Calculated properties

Calculations on rhodium on the silicon site in 4H-silicon carbide (lowest-energy configuration for each charge state) with HSE06 (remark: not checked against measurements) yield a relaxation volume (charge 0) of 5.0 Å³, a slope of the formation energy with tensile biaxial strain in the (001) plane (charge 0) of -66 meV/% and a slope of the formation energy with tensile strain under uniaxial stress along [100] (charge 0) of -26 meV/%.
With r2SCAN, we obtain for aluminum on the magnesium site neighboring a hydrogen interstitial in periclase (magnesium oxide) (lowest-energy configuration for each charge state) (remark: the pair may not be bound; not checked against measurements) a relaxation volume (charge +2, Fermi level at the valence band top) of 3.1 Å³, a relaxation volume (charge +2, Fermi level at the conduction band bottom) of 22.7 Å³, a slope of the formation energy with tensile biaxial strain in the (001) plane (charge +2, Fermi level at the valence band top) of -45 meV/%, a slope of the formation energy with tensile strain under uniaxial stress along [110] (charge +2, Fermi level at the valence band top, minimum over orientations) of -43 meV/% and a slope of the formation energy with tensile strain under uniaxial stress along [110] (charge +2, Fermi level at the valence band top, maximum over orientations) of 0 meV/%.
With HSE06, we obtain for interstitial O in hexagonal La2O3 in P-3m1 (in its lowest form at each charge) (remark: not checked against measurements) a relaxation volume (charge -2, Fermi level at the valence band top) of 10.9 Å³, a relaxation volume (charge -2, Fermi level at the conduction band bottom) of 9.2 Å³, a slope of the formation energy with tensile biaxial strain in the (001) plane (charge -2, Fermi level at the valence band top) of -179 meV/% and a slope of the formation energy with tensile strain under uniaxial stress along [100] (charge -2, Fermi level at the valence band top) of -30 meV/%.
With DD-r²SCAN, we obtain for silicon on the hafnium site neighboring a native oxygen interstitial in ferroelectric orthorhombic hafnium oxide (lowest-energy configuration for each charge state) (remark: not checked against measurements) a relaxation volume (charge +1, Fermi level at the valence band top) of 4.5 Å³ and a relaxation volume (charge +1, Fermi level at the conduction band bottom) of 6.3 Å³.
Calculations on nitrogen on the oxygen site in monoclinic gallium oxide (lowest-energy configuration for each charge state) with r2SCAN (remark: not checked against measurements) yield a relaxation volume (charge 0) of 2.1 Å³.
Calculations on a carbon-vacancy complex in diamond cubic silicon in Fd-3m (lowest-energy configuration for each charge state) with DD-r²SCAN yield a relaxation volume (charge +1, Fermi level at the valence band top) of -23.5 Å³, a relaxation volume (charge +1, Fermi level at the conduction band bottom) of -26.2 Å³, a slope of the formation energy with tensile biaxial strain in the (001) plane (charge +1, Fermi level at the valence band top) of 184 meV/%, a slope of the formation energy with tensile strain under uniaxial stress along [110] (charge +1, Fermi level at the valence band top, minimum over orientations) of 10 meV/% and a slope of the formation energy with tensile strain under uniaxial stress along [110] (charge +1, Fermi level at the valence band top, maximum over orientations) of 162 meV/%.
Calculations on a substitutional rhodium impurity in cubic diamond (carbon) (lowest-energy configuration for each charge state) with DD-r²SCAN yield a relaxation volume (charge 0) of 12.1 Å³, a slope of the formation energy with tensile biaxial strain in the (001) plane (charge 0) of -633 meV/%, a slope of the formation energy with tensile strain under uniaxial stress along [110] (charge 0, minimum over orientations) of -356 meV/% and a slope of the formation energy with tensile strain under uniaxial stress along [110] (charge 0, maximum over orientations) of -270 meV/%.
With DD-r²SCAN, we obtain for N on O's site next to a vacancy of O in alpha-Al2O3 in R-3c (in its lowest form at each charge) (remark: not checked against measurements) a relaxation volume (charge +1, Fermi level at the valence band top) of 4.7 Å³, a relaxation volume (charge +1, Fermi level at the conduction band bottom) of 12.8 Å³, a slope of the formation energy with tensile biaxial strain in the (001) plane (charge +1, Fermi level at the valence band top) of -28 meV/%, a slope of the formation energy with tensile strain under uniaxial stress along [100] (charge +1, Fermi level at the valence band top, minimum over orientations) of -50 meV/% and a slope of the formation energy with tensile strain under uniaxial stress along [100] (charge +1, Fermi level at the valence band top, maximum over orientations) of 16 meV/%.
Calculations on a platinum interstitial in beta-silicon nitride (lowest-energy configuration for each charge state) with r2SCAN (remark: not checked against measurements) yield a relaxation volume (charge +1, Fermi level at the valence band top) of 3.8 Å³ and a relaxation volume (charge +1, Fermi level at the conduction band bottom) of 6.1 Å³.
With r2SCAN, we obtain for nitrogen on the arsenic site neighboring a vacancy on the arsenic sublattice in zinc-blende gallium arsenide in F-43m (lowest-energy configuration for each charge state) a relaxation volume (charge +1, Fermi level at the valence band top) of -35.3 Å³, a relaxation volume (charge +1, Fermi level at the conduction band bottom) of -17.6 Å³, a slope of the formation energy with tensile biaxial strain in the (001) plane (charge +1, Fermi level at the valence band top, minimum over orientations) of 110 meV/%, a slope of the formation energy with tensile biaxial strain in the (001) plane (charge +1, Fermi level at the valence band top, maximum over orientations) of 255 meV/%, a slope of the formation energy with tensile strain under uniaxial stress along [110] (charge +1, Fermi level at the valence band top, minimum over orientations) of 26 meV/% and a slope of the formation energy with tensile strain under uniaxial stress along [110] (charge +1, Fermi level at the valence band top, maximum over orientations) of 182 meV/%.
Calculations on copper on the zinc site neighboring a vacancy on the zinc sublattice in wurtzite zinc oxide in P6_3mc (lowest-energy configuration for each charge state) with DD-r²SCAN (remark: not checked against measurements) yield a relaxation volume (charge 0) of 1.9 Å³, a slope of the formation energy with tensile biaxial strain in the (001) plane (charge 0) of -18 meV/%, a slope of the formation energy with tensile strain under uniaxial stress along [100] (charge 0, minimum over orientations) of -15 meV/% and a slope of the formation energy with tensile strain under uniaxial stress along [100] (charge 0, maximum over orientations) of 15 meV/%.
With PBEsol, we obtain for a substitutional silicon impurity in alpha-tantalum (remark: this method missed its lab check) a relaxation volume of -4.5 Å³, a slope of the formation energy with tensile biaxial strain in the (110) plane of 56 meV/% and a slope of the formation energy with tensile strain under uniaxial stress along [100] of 15 meV/%.